crystal, functional, shortest Zr–Al bond length between adsorbate and surface [angstrom], shortest C–Al bond length between adsorbate and surface [angstrom], shortest O–Al bond length between adsorbate and surface [angstrom], longest intra-adsorbate Zr-C bond length [angstrom], maximum C–C bond distance in the adsorbate [angstrom], intra-adsorbate Zr–O bond length [angstrom]
Zr(CH3O)(MeCp)(CH3) adsorbed on Al-terminated D023-ZrAl3(110), rev-vdW-DF2, 2.93, 2.17, 1.87, 2.59, 1.50, 2.20